Simulation summary

ordered Ga₀.₈Al₀.₂As [#82], (100) facet, 18.0-Å-thick slab
functional: HSE06@PBE
electron affinity (EA): 3.8 eV

B2 MgRh, (110) facet, 6.5-Å-thick slab
functional: PBE
remark: doubtful: it includes the strain energy of another functional's geometry
γ_surf: 1.6 J/m2